Calculated properties

When BaCN2 (I4/mcm) is calculated with r²SCAN, the theoretical density is 4.51 g/cm^3, the E_hull (compound itself excluded from the hull) is -430 meV atom⁻¹ and the E_coh is 5.75 eV per atom. When BaCN2 (orthorhombic, Pn21a or Pnma) is measured, the density is 3.11 g/cm³ (single crystal, X-ray density, X-ray diffraction).
We ran r²SCAN on ThMgIn2 (P4/mmm) and found that its theoretical density is 7.75 g/cm^3, its E_hull (compound itself excluded from the hull) is -10 meV atom⁻¹, its E_coh is 3.49 eV per atom and its DOS(E_F) is 0.51 per eV per atom.
We ran r2SCAN+rVV10 on Sb(BF4)F4 (Cmcm) and found that its theoretical density is 3.69 g/cm^3, its E_hull (compound itself excluded from the hull) is 37 meV atom⁻¹ and its E_coh is 4.25 eV per atom.
We ran r2SCAN+rVV10 on Sc3SbSe2 (C2/c) and found that its theoretical density is 5.26 g/cm^3, its E_hull (compound itself excluded from the hull) is 40 meV atom⁻¹, its E_coh is 5.06 eV per atom and its DOS(E_F) is 0.51 per eV per atom.
When AgTe5 (Cmcm) is calculated with r2SCAN+D4, the theoretical density is 7.01 g/cm^3, the E_hull (compound itself excluded from the hull) is 28 meV atom⁻¹ and the DOS(E_F) is 0.53 per eV per atom.
We ran r²SCAN on HfFeGe (P-62m) and found that its theoretical density is 10.93 g/cm^3, its E_hull (compound itself excluded from the hull) is 20 meV atom⁻¹, its E_coh is 5.54 eV per atom and its DOS(E_F) is 0.43 per eV per atom.
When Ca3Bi2O7 (Cmc21) is calculated with r²SCAN, the theoretical density is 6.10 g/cm^3, the E_hull (compound itself excluded from the hull) is 64 meV atom⁻¹, the E_coh is 4.72 eV per atom and the DOS(E_F) is 0.21 per eV per atom.
When NiPt3O6 (Cmmm) is calculated with r2SCAN+U, the theoretical density is 11.01 g/cm^3 and the E_hull (compound itself excluded from the hull) is -21 meV atom⁻¹.
When NaAuPb2 (Cmcm) is calculated with r²SCAN, the theoretical density is 9.73 g/cm^3, the E_hull (compound itself excluded from the hull) is -22 meV atom⁻¹, the E_coh is 2.79 eV per atom and the DOS(E_F) is 0.35 per eV per atom.
We ran r²SCAN on GeS2 (I-42d) and found that its theoretical density is 3.13 g/cm^3, its E_hull (compound itself excluded from the hull) is 7 meV atom⁻¹ and its E_coh is 3.66 eV per atom. Experimentally, GeS2 (orthorhombic, Fdd2) has a density of 2.94 g/cm³ (287 K). Experimentally, GeS2 (phase not stated) has a cohesive energy of 3.63 eV per atom (heats of formation).
We ran r²SCAN on Ba3Ag11 (Immm) and found that its theoretical density is 7.80 g/cm^3, its E_hull (compound itself excluded from the hull) is 21 meV atom⁻¹, its E_coh is 2.87 eV per atom and its DOS(E_F) is 0.31 per eV per atom.
When hexagonal perovskite Ba5Ta4O15 is calculated with r2SCAN+rVV10, the theoretical density is 8.04 g/cm^3, the E_hull (compound itself excluded from the hull) is -55 meV atom⁻¹ and the E_coh is 7.02 eV per atom.
We ran r²SCAN on Ti2Ge (I4/mcm) and found that its theoretical density is 5.77 g/cm^3, its E_coh is 5.03 eV per atom and its DOS(E_F) is 0.434 per eV per atom.
When La4Ni3O10 (Cmce) is calculated with r²SCAN, the theoretical density is 7.15 g/cm^3, the E_hull (compound itself excluded from the hull) is -2 meV atom⁻¹, the E_coh is 6.11 eV per atom and the DOS(E_F) is 0.11 per eV per atom. As measured, La4Ni3O10 (Fmmm) has a density of 7.16 g/cm³ (powder, 298 K, from literature cell parameters, X-ray density).
When Sb2POF13 (P21/c) is calculated with r2SCAN+rVV10, the theoretical density is 3.60 g/cm^3, the E_hull (compound itself excluded from the hull) is -2 meV atom⁻¹ and the E_coh is 3.92 eV per atom.
When IrWSb4C6O6F26 (P1) is calculated with r2SCAN+rVV10, the theoretical density is 3.95 g/cm^3, the E_hull (compound itself excluded from the hull) is 200 meV atom⁻¹ and the E_coh is 4.50 eV per atom.